{"compound": "TiW (110) (Fd-3m) [bcc (110)]/Bi2In4S9 (001) (P21/m) stack", "method": "r2SCAN+rVV10", "shortest film–substrate distance [angstrom]": 2.31, "interfacial dipole energy [eV]": 0.60}
{"compound": "Ta (110) (Im-3m)/C (110) (Fd-3m) stack", "method": "r2SCAN+rVV10", "shortest film–substrate distance [angstrom]": 2.06}